First-principles data

## Ag4Co3IrTe8 (R-3m, no. 166), under biaxial strain of -1% in the (0001) plane
MACE-MPA-0 (machine-learned potential) results
volume per atom: 25.2 Å³/atom

## NiPt6Rh4Ru (P-1, no. 2)
HSE12s results
theoretical band gap: 0.00 eV

## ordered Ge0.5Sn0.5STe (P-3m1, no. 164)
HSE06+D3(BJ) results
average DOS within approximately ±0.2 eV of the Fermi level: 0.248 states/eV per atom

## AgTi (Pm-3m, no. 221)
PET-OMat-S (machine-learned potential) results
incompressibility: 105 GPa

## BCuTi (P-3m1, no. 164), under biaxial strain of +1.5% in the (0001) plane
PET-MAD-S 1.6 (machine-learned potential) results
energy relative to the unstrained structure: 4.393 meV/atom
⟨σ∥⟩ (tension positive): 3.948 GPa

## N3WY (R3c, no. 161)
PET-OMat-S (machine-learned potential) results
ΔHf: -1.05 eV atom⁻¹

## MgZnHg4Te6 (Cm)
PET-OMat-S+D3(BJ) (machine-learned potential) results
remark: without LO-TO splitting
highest optical phonon frequency at Γ: 259 cm^-1

## Al5CoNi4 (P3m1, no. 156), P = 8 GPa
r2SCAN meta-GGA results
average DOS within approximately ±0.2 eV of the Fermi level: 0.558 states/eV per atom
spin polarization P close to the Fermi level: -23.60 %
largest single-site spin moment (m_max): 1.498 μ_B

## MnPd9Ta2 (I4/mmm, no. 139), +2.4% strain along the [100] axis, no transverse cell relaxation
r2SCAN+rVV10 results
remark: not the ground state
average DOS within approximately ±0.4 eV of the Fermi level: 0.506 states/eV per atom
spin polarization P close to the Fermi level: 6.82 %
largest single-site spin moment (m_max): 4.451 μ_B

## 3R-CCuNS
M11-L results
average electron effective mass: 0.55 m0

## Lu6MnAs2 (P-62m)
PET-OMat-S (machine-learned potential) results
GH: 33.53 GPa
E_VRH: 85.12 GPa
single-crystal elastic constant C11: 102.2 GPa
single-crystal elastic constant C12: 52.38 GPa
single-crystal elastic constant C13: 42.42 GPa
single-crystal elastic constant C33: 80.93 GPa

## CsMg4PAs2 (P4/mmm)
DFT (PBEsol) results
single-crystal elastic constant C13: 10.92 GPa
single-crystal elastic constant C33: 41.39 GPa
single-crystal elastic constant C44: 12.45 GPa
Hill-averaged Poisson ratio: 0.216
isotropic aggregate VP: 4.152 km s⁻¹
aggregate shear-wave velocity VS: 2.498 km s⁻¹